[r2SCAN] Ba₂SrZn₂ [P4/mbm, No. 127]: magnetic moment per atom = 0.00 Bohr magnetons per atom
[r2SCAN] SrRu(PO₄)₂ [C2/m, No. 12]: magnetic moment per atom = 0.00 Bohr magnetons per atom
[r2SCAN+rVV10] aubertite (CuAl(SO₄)₂Cl·14H₂O): magnetic moment per atom = 0.02 Bohr magnetons per atom
[r2SCAN] Fe₂Pd₂Pt [Immm, No. 71]: magnetic moment per atom = 1.51 Bohr magnetons per atom
[r2SCAN+rVV10] Tl₃CrSe₄ [I4̄3m, No. 217]: magnetic moment per atom = 0.12 Bohr magnetons per atom
[r2SCAN] Ag₂MnV₂Se₆ [C2/m, No. 12]: magnetic moment per atom = 0.64 Bohr magnetons per atom
[r2SCAN] Mg₂Co₃Ge [P6₃/mmc, No. 194]: magnetic moment per atom = 0.00 Bohr magnetons per atom
[r2SCAN] WFe₄Al₅ [P4/mmm, No. 123]: magnetic moment per atom = 0.00 Bohr magnetons per atom
[r2SCAN] K₂NaNpO₄ [P2/m, No. 10]: magnetic moment per atom = 0.25 Bohr magnetons per atom
[r2SCAN] Ce₆Os₂Pb [C2/m, No. 12]: magnetic moment per atom = 0.46 Bohr magnetons per atom
[r2SCAN] Sc₃ZrSn₂ [Cmmm, No. 65]: magnetic moment per atom = 0.36 Bohr magnetons per atom
[r2SCAN] ordered ZrVGe₀.₅Si₀.₅ [P4mm, No. 99]: magnetic moment per atom = 0.00 Bohr magnetons per atom
[r2SCAN] Rb₄AuO₄ [I4/m, No. 87]: magnetic moment per atom = 0.11 Bohr magnetons per atom
[r2SCAN] Y₅Mn₂C₇ [Cmmm, No. 65]: magnetic moment per atom = 0.00 Bohr magnetons per atom
[r2SCAN] HfV₂ [P6₃/mmc, No. 194]: magnetic moment per atom = 0.00 Bohr magnetons per atom
[r2SCAN] Ba₄AgTi₃O₁₂ [Im3̄m, No. 229]: magnetic moment per atom = 0.00 Bohr magnetons per atom
[r2SCAN] Ag2CuF4 [Cmmm]: magnetic moment per atom = 0.14 Bohr magnetons per atom
[r2SCAN] VPd3Au2 [C2/m]: magnetic moment per atom = 0.00 Bohr magnetons per atom
[r2SCAN+U+rVV10] Cs₃Fe₂Br₈ [C2/m, No. 12]: magnetic moment per atom = 0.00 Bohr magnetons per atom
[r2SCAN+rVV10] Rb₃NaU₃Se₈ [C2/m, No. 12]: magnetic moment per atom = 0.40 Bohr magnetons per atom
[r2SCAN] Zr2Co2Si [Cmmm]: magnetic moment per atom = 0.00 Bohr magnetons per atom
[r2SCAN] FeNi₄Pt₄ [I4/mmm, No. 139]: magnetic moment per atom = 0.89 Bohr magnetons per atom
[r2SCAN] Al2CrS4 [I-4]: magnetic moment per atom = 0.00 Bohr magnetons per atom
[r2SCAN] V₃Se₄ [C2/m, No. 12]: magnetic moment per atom = 0.00 Bohr magnetons per atom
[r2SCAN] copper(II) niobate [C2/m, No. 12]: magnetic moment per atom = 0.00 Bohr magnetons per atom
[r2SCAN+rVV10] La6SnAs4 [Cmcm]: magnetic moment per atom = 0.08 Bohr magnetons per atom
[r2SCAN] CsAgBiF₆ [P1, No. 1]: magnetic moment per atom = 0.00 Bohr magnetons per atom
[r2SCAN] Li₄CuO₃ [Cc, No. 9]: magnetic moment per atom = 0.00 Bohr magnetons per atom
[r2SCAN+U] AgCu₃O₄ [P4₂/m, No. 84]: magnetic moment per atom = 0.00 Bohr magnetons per atom
[r2SCAN] EuSnSi3O9 [P-6c2]: magnetic moment per atom = 0.50 Bohr magnetons per atom
[r2SCAN+U] BaNpTcO₆ [P312, No. 149]: magnetic moment per atom = 0.00 Bohr magnetons per atom
[r2SCAN] La2YCo9 [R-3m]: magnetic moment per atom = 1.00 Bohr magnetons per atom